tetragonal LaReN2 (P4/mmm), partner: MgO(001), face: (0 0 1) / a learned potential, on a structure that it relaxed and DFT didn't / work of adhesion to MgO(001) by a learned potential, on a structure that it relaxed and DFT didn't: 0.42 J/m²
cubic MnTi3N4 (Pm-3m), partner: MgO(001) / a learned potential, on a structure that it relaxed and DFT didn't / work of adhesion to MgO(001) by a learned potential, on a structure that it relaxed and DFT didn't: 2.25 J/m² / wetting ratio with MgO(001) by a learned potential, on a structure that it relaxed and DFT didn't: 0.78
tetragonal HfTa2 (I4/mmm), partner: MgO(001) / a learned potential, on a structure that it relaxed and DFT didn't / work of adhesion to MgO(001) by a learned potential, on a structure that it relaxed and DFT didn't: 0.61 J/m² / wetting ratio with MgO(001) by a learned potential, on a structure that it relaxed and DFT didn't: 0.14
cubic MnNb3N3 (Pm-3m), partner: MgO(001) / a learned potential, on a structure that it relaxed and DFT didn't / work of adhesion to MgO(001) by a learned potential, on a structure that it relaxed and DFT didn't: 2.03 J/m² / wetting ratio with MgO(001) by a learned potential, on a structure that it relaxed and DFT didn't: 0.56
hexagonal Sc2Hf4Ta3 (P63/mcm), partner: MgO(001) / a learned potential, on a structure that it relaxed and DFT didn't / work of adhesion to MgO(001) by a learned potential, on a structure that it relaxed and DFT didn't: 0.81 J/m² / wetting ratio with MgO(001) by a learned potential, on a structure that it relaxed and DFT didn't: 0.18 / energy of the interface with MgO(001) by a learned potential, on a structure that it relaxed and DFT didn't: 2.56 J/m²
Hf6ZnAl2 (I4/mmm), partner: MgO(001) / a learned potential, on a structure that it relaxed and DFT didn't / work of adhesion to MgO(001) by a learned potential, on a structure that it relaxed and DFT didn't: 0.54 J/m²